crystal; space group; theory; remark; energy relative to the composition-weighted average of BaGe7P12 and BaGe7As12 in their R-3 forms [meV atom⁻¹]
BaGe7As10P2; P-1, No. 2; SCAN+rVV10; doubtful: it includes the strain energy of another functional's geometry; 5.420
BaGe7As3P9; P1, No. 1; DFT (PBEsol); -; 7.196